Calculated properties

Formula & Space group & System & Theory & Volume [Å³/atom] \\
\hline
FeAs₄ & C2/c & +1.5% biaxial strain parallel to (100) & PBEsol & 18.3 \\
LuYAl₂O₆ & P3̄m1 & - & SevenNet-l3i5 (machine-learned potential) & 11.7 \\
L12 LuAl₃ & - & +1% biaxial strain parallel to (001) & r2SCAN & 18.4 \\
B₃P₂As & P3m1 & - & PBEsol & 12.2 \\
Sc₂Se₂Te & R3m & - & LDA & 24.1 \\
Fe2Co3Pt3 & P4mm & +0.5% uniaxial strain along [100] & EAM (force field) & 12.4 \\
Ba₂HfZrO₆ & Fm3̄m & - & PET-OMAD-S+D3(BJ) (machine-learned potential) & 14.2 \\
hafnium zirconate (HfZrO₄) & I4₁/a & uniaxial strain ∥ [001]: +0.5% & SevenNet-l3i5 (machine-learned potential) & 11.6 \\